LDA run on CdHg₂STe₂ (space group P3m1) (remark: without LO-TO splitting) finished: highest-frequency Γ mode without LO–TO splitting = 266 1/cm
PBEsol run on TlI, two-dimensional crystal finished: hole eff. mass (directional harmonic avg.) = 0.280 m_0
vdW-DF-C09 run on Ga2Te3 (space group R-3m) finished: volume = 26.8 Å3/atom
r2SCAN run on Cu₂SnTe₃ (space group Cc) finished: mean Te-site bond distance (CN = 4) = 2.660 angstrom